Crystal & System & Theory & Result \\
\hline
otherwise H-covered 4H-SiC(0001) with bilayer steps & reaction CH3* + H* → CH2* + H2(g) (elimination from an adsorbed fragment; the group's H leaves with the other site's H) at an atom of a step's edge and the lower terrace's nearest (C-CH3 and Si-H), 2.62 nm² cell & r2SCAN+rVV10 & TS distance between the two H atoms that become bonded 0.91 Å; R(C-H) in the transition-state geometry, bond broken 1.70 Å; R(Si-H) in the transition-state geometry, bond broken 1.84 Å; lower bound on the imaginary frequency of the transition state 1124 cm⁻¹ \\
hydrogen-covered silicon (001)-2×1 surface with its in-plane lattice parameter changed by −3.0% & reaction H* + H* → H2(g) (recombinative desorption) with one atom from each of two neighbouring top atoms that aren't dimerised (SiH-H and SiH-H), slab model with a 2.22 nm² lateral cell & r2SCAN+rVV10 & TS distance between the two H atoms that become bonded 0.87 Å; TS bond length of the shorter of the two Si–H bonds that are cleaved 1.79 Å; TS bond length of the longer of the two Si–H bonds that are cleaved 2.25 Å; lower bound on the imaginary frequency of the transition state 999 cm⁻¹ \\